Computed values

Q: What does PBEsol on HSE06 geometries give for substitutional bismuth in diamond cubic silicon (charge 0, spin 1/2, about Td symmetry, nucleus: Si with 4 Si at 2.36 Å, 4.48 Å from the atom with the most spin, mean of 6 alike) (remark: the cell is far too small for this state; the isotropic part lacks core polarization)?
A: The isotropic HFCC of ²⁹Si is -26.1 MHz and the anisotropic ²⁹Si hyperfine constant b (A∥ = a + 2b) is 0.07 MHz.

Q: What does DD-PBE0 on HSE06 geometries give for C on N's site next to Si on N's site in beta-Si3N4 (P63/m) (charge +1, spin 1/2, on the N site with 3 Si at a mean 1.73 Å and the N site with 3 Si at a mean 1.73 Å, about C1 symmetry, nucleus: Si with 3 N at 1.70 to 1.72 Å and 1 Si at 2.21 Å, 2.21 Å from the atom with the most spin) (remark: this charge is never the stable one; the isotropic part lacks core polarization)?
A: The isotropic HFCC of ²⁹Si is -29.4 MHz and the anisotropic ²⁹Si hyperfine constant b (A∥ = a + 2b) is -5.38 MHz.

Q: What does HSE06 give for substitutional palladium on the silicon site in 4H-silicon carbide (4H polytype, charge +1, spin 1/2, on the hexagonal site of Si, about C3v symmetry, nucleus: Si with 4 C at 1.88 to 1.89 Å, 4.63 Å from the atom with the most spin, mean of 3 alike) (remark: the isotropic part lacks core polarization)?
A: The isotropic HFCC of ²⁹Si is -3.67 MHz and the anisotropic ²⁹Si hyperfine constant b (A∥ = a + 2b) is -0.72 MHz.